The reaction Si-O + NH3 → Si-NH2 + H-O of one molecule with one Si-O bond in Si₃₀C₁₀O₅₅H₃₀ supercell representing OSG (SiCOH) with 1 terminal methyl per 3 Si (cleavage of one 1.63 Å bond chosen for a low-lying product, between an attacked Si bonded to 3 O and 1 C and a leaving O bridging 2 Si at an angle of 151°) was studied in r2SCAN+rVV10 (remark: this method missed its lab check on reaction energies; the glass is a bond-switching model), where its E(product) − E(empty glass) − E(free molecule) equals -0.20 eV.

Within HSE06 (partly with r2SCAN force constants) + T-matrix and Boltzmann transport, the point defect Ta_Si in diamond cubic silicon (q = +1, Ta relaxed off-site, no electron–phonon scattering, defect density 1e20 cm⁻³) (remark: the same calculation in r2SCAN missed its lab check on dopants that give free carriers; from a small supercell, whose images affect the defect strongly) is found to have a lattice thermal conductivity at 300 K with defect scattering from the mass difference only of 63.7 W m-1 K-1 and a lattice thermal conductivity at 300 K with defect scattering from force-constant changes only of 82.4 W m-1 K-1.

hexagonal LaCuSn (#194) (DFT-r2SCAN optimised crystal structure) was studied in r²SCAN, where its mean Fermi velocity vF equals 5.33 ×10⁵ m/s.

the gas-phase proton-transfer reaction SiCl₄ + CH₃CH(CH₃)OH → SiCl₃OCH(CH₃)₂ + HCl was studied in PBE0-D3(BJ)//ωB97X-D3(BJ) (remark: the same calculation in ωB97M-V missed its lab check on activation energies; part of the path wasn't followed, so the barrier may be higher), where its activation enthalpy at 298 K relative to the separated reactants on the singlet surface equals 50.1 kJ mol⁻¹.

the cleavage of the Ge–H bond in the germanium cluster model Ge(GeH₃)₂F–H by HF in aqueous solution (1 M etchant, 3 more waters treated explicitly, direct channel with no intermediate adduct, distinct from the lowest-lying path found) was studied in r2SCAN-D4/SMD//B3LYP-D4 (remark: this method missed its lab check; ωB97M-V's barriers for Ge and SiGe are far above those from measured etch rates), where its Gibbs free energy of activation ΔG‡ at 25 °C for the greatest climb from the reactants or any previously reached minimum equals 104.8 kJ mol⁻¹.

Within optB86b-vdW on r2SCAN geometries, dissolved Na in ZrN (Fm-3m) (rich limits set by the pure elements or spontaneous vacancies, ignoring other compounds) (remark: the same calculation in r2SCAN missed its lab check) is found to have an equilibrium activation energy Q for diffusion via Zr vacancies in the Zr-rich limit, measured from its lowest-energy site of 6.72 eV and an equilibrium activation energy for diffusion by the Zr vacancy mechanism, relative to its most stable site (N-rich limit) of 3.90 eV.

a short-circuited thin-film capacitor of (001)-oriented P4mm BaTiO₃ contacted by the SrO planes of two SrRuO₃(001) electrodes (17 cation planes thick, ending in TiO2, cubic perovskite SrRuO3 strained to fit the film, abrupt single-domain model, with Al in place of all the outermost cations at its top interface, polarized toward the top interface, reached by spontaneous reversal from the opposite polarity, planes counted from the interface that the polarization points away from) was studied in r2SCAN+rVV10 (remark: not checked against measurements), where its Bader charge averaged over the cations in cation plane 13 equals 2.29 e, its Bader charge averaged over the cations in cation plane 14 equals 1.56 e, its Bader charge averaged over the cations in cation plane 15 equals 2.29 e, its Bader charge averaged over the cations in cation plane 16 equals 1.55 e and its Bader charge averaged over the cations in cation plane 17 equals 2.52 e.

The point defect Sn_Zn in wurtzite zinc oxide (charge +2, atom: Zn with 4 O at 1.93 to 2.09 Å, 3.3 Å from the defect) was studied in r2SCAN ΔSCF (remark: such values missed their lab check, which had only other elements), where its Zn 2p core-level binding energy shift from the defect-free crystal equals 1.01 eV, its initial-state contribution to the Zn 2p core-level shift relative to the perfect crystal equals 1.04 eV and its core-hole screening component of the zinc 2p XPS chemical shift vs. the defect-free crystal equals -0.03 eV.

a 4-layer stack of WSe2 in AbA BcB CbC BcB stacking (sites lettered from the bottom, anions in capitals) was studied in LDA (remark: not checked against measurements), where its VBM relative to the vacuum level above equals -5.090 eV and its conduction band edge with respect to the vacuum level above the slab equals -4.099 eV.

Within PBE0-D3(BJ), the gas-phase reaction SiMe3(NHiPr) → SiMe3 + NHiPr is found to have an interatomic distance from silicon to the nitrogen atom of the leaving ligand in the reactant of 1.724 angstrom, a summed Wiberg-Mayer bond order to the departing ligand of 0.87, a relaxed bond force constant k_relaxed for the bond that dissociates of 396 N/m, a Bader charge of the leaving ligand in the reactant of -0.79 e and a De to unrelaxed fragments of 427 kJ mol⁻¹.

An O atom (neighbours Ga at 1.85 Å (which has 4 O), In at 2.06 Å (5 O), In at 2.26 Å (5 O); 3.21 Å from the defect) at an O vacancy (charge 0; the missing O was bonded to 3 In and 1 Zn; nearest metals Zn at 1.7 Å, In at 1.8 Å, In at 2.6 Å, In at 3.1 Å and In at 3.3 Å) in a-InGaZnO₄ obtained at a quenching rate of 3 K ps⁻¹ was studied in r2SCAN ΔSCF (remark: not checked against measurements; a learned potential made the glass), where its O 1s core-level shift (CLS) from the mean O binding energy in the pristine film equals -0.19 eV.

An O atom (neighbours Ga at 1.83 Å (which has 4 O), Zn at 1.92 Å (4 O), In at 2.12 Å (5 O)) in amorphous indium gallium zinc oxide with an atomic ratio of In:Ga:Zn = 5:1:3 (quenched sample no. 2, free of defects, convolved with a 1 eV broadening function, energies calibrated on the observed peak of ZnO) was studied in r2SCAN with a full core hole (remark: such values missed their lab check; a learned potential made the glass), where its oxygen K-edge photoabsorption onset (defined by σ reaching 0.25 Mb) equals 531.99 eV, its spectral centroid Ec of the oxygen K-edge absorption in the range 528 to 548 eV equals 538.71 eV, its position of the 1st of 3 absorption peaks at the O K edge equals 535.9 eV, its O K-edge XAS peak position (peak 2 of 3) equals 538.5 eV and its O K-edge absorption peak energy (3rd of 3 peaks) equals 545.7 eV.

RuCl2(CO)3 adsorbed on Ru(0001) was studied in optB88-vdW//rev-vdW-DF2 (remark: the same calculation in rev-vdW-DF2 missed its lab check on binding energies; some starts fell apart, so it may be short-lived), where its harmonic Gibbs free energy of adsorption at 10 Pa and 200 °C equals -3.40 eV, its harmonic Gibbs free energy of adsorption at 10 Pa and 300 °C equals -3.12 eV and its harmonic Gibbs free energy of adsorption at 10 Pa and 400 °C equals -2.84 eV.

Within r2SCAN on r2SCAN+rVV10 geometries, a surface O atom (bonded to Ir, and to C of the adsorbate; 0.8 Å above the adsorbate-free surface's top heavy atom) beside intact adsorbed CoCp(CO)2 on Ir(111), with a quarter layer of O in fcc hollows (2×2) (coverage 0.98 per nm²) (remark: partly dissociated, with a bond stretched by over 18%; at best metastable, as a reacted form is lower; a bond of the surface opens) is found to have a ground-state QTAIM charge of O of -1.06 e and a Bader charge of O with the core hole (hole charge included) of -0.70 e.

Within r2SCAN+rVV10, the reaction Mo(cht)(CO)3 → Mo(cht)(CO)2* + CO (Mo(cht)(CO)3 = tricarbonyl(cycloheptatriene)molybdenum) at a full inhibitor layer of bis(dimethylamino)dimethylsilane (bound by SiMe2(NMe2)2 + H* → SiC4H12N* + C2H7N; 2.1 per nm²) on amorphous SiO2 with 4.1 OH per nm² (1.45 nm² cell) (remark: an unconfirmed saddle; one patch of a glass that a learned potential made; other bonds change too; the slab has a lower form) is found to have a dTS(Mo–O), reacting atoms of 2.49 angstrom and a dTS(Mo–C), reacting atoms of 2.69 angstrom.

An In atom (bonded to 6 O; to 5 O without the defect; 3.53 Å from the defect) at an O vacancy (charge +2; the missing O was bonded to 2 In and 2 Zn; nearest metals In at 2.2 Å, Zn at 2.3 Å, Zn at 2.4 Å, In at 2.6 Å and Zn at 3.4 Å) in amorphous In-Zn oxide (In:Zn = 1:2) was studied in LAK on r2SCAN geometries (remark: such values missed their lab check, which had only other elements; a learned potential made the glass; includes a lasting rearrangement of the glass), where its ¹¹⁵In nuclear quadrupole coupling constant (C_Q) equals 228 MHz.

Within rev-vdW-DF2//PBE0-D3(BJ), the gas-phase reaction Al(dmap)(CH3)2 → Al(CH3N(CH3)CH2CH(CH2)O)(CH3) + CH4 (dmap: 1-dimethylamino-2-propoxide) (remark: not checked against measurements) is found to have a molar enthalpy of reaction at 298 K of 105.6 kJ mol⁻¹.

Vacancy-mediated Au diffusion in cubic HfN (hafnium nitride) (#225) (substitutional on the Hf site, paired with V_Hf) was studied in PBEsol on r2SCAN geometries (remark: the same calculation in r2SCAN missed its lab check), where its activation energy of diffusion at a fixed vacancy concentration equals 3.23 eV.

Within RPBE on rescaled r2SCAN geometries, a free-standing (10-10) slab, 1.9 nm thick, of hexagonal Os (osmium) (#194) (16 atomic layers thick, outermost Os layer on each side 0.79 Å from the subsurface layer before relaxation) (remark: this method missed its lab check on elements' work functions) is found to have a work function of 4.94 eV.

Within CCSD(T)//ωB97X-D3(BJ), the gas-phase DI channel e⁻ + SiFClI → 2e⁻ + SiFI⁺ + Cl (remark: not checked against measurements) is found to have a thermochemical onset at 0 K of 12.22 eV.

Within HSE, the point defect Siᵢ in monoclinic As₂Se₃ (arsenic triselenide) (#12) (remark: a further charge may be stable; a charge may not be stable; a lower state may be missing; this method missed its lab check) is found to have a highest stable charge state of 4 e.

Within LDA, wurtzite Al₀.₆₇Sc₀.₃₃N doped with Si (12.5% of cation sites), charge-compensated by cation vacancies (4.17% of cation sites) (σ = 0, single SQS configuration, Al₂₄Sc₁₆Si₆N₄₈) (remark: not checked against measurements) is found to have a unit-cell edge length a of 3.224 angstrom and a c-axis lattice constant of 4.924 angstrom.

Within r²SCAN, an O atom (bonded to 1 In and 3 Zn; 2.89 Å from the defect) at interstitial H (charge +1; as a hydroxyl; nearest metals Zn at 2.3 Å, Zn at 2.6 Å, Zn at 2.6 Å, In at 2.7 Å and In at 2.8 Å) in amorphous indium gallium zinc oxide with an atomic ratio of In:Ga:Zn = 1:1:2 (remark: not checked against measurements; a learned potential made the glass; without the cell's charged background, about 0.2 eV higher per unit of positive charge; with the core hole its sign may differ) is found to have an initial-state O 1s core-level binding energy shift relative to the O average in the defect-free film of -0.38 eV and an O 1s binding energy shift in the initial-state approximation, relative to the same atom without the defect of -0.10 eV.

Within one-shot HSE06 on r2SCAN+rVV10 orbitals and geometries, an isolated slab with 6 metal-atom layers built from bulk P21/c HfO₂ in the (100) orientation (both surfaces substituted, each with 1 × (3 O → 2 N) per 27 Å²) (remark: this method missed its lab check; the k-mesh can miss a band edge) is found to have an ionisation potential from the bulk valence band maximum at the higher-vacuum-level face of 6.82 eV and an ionisation energy I from bulk Ev at the face with lower E_vac of 6.71 eV.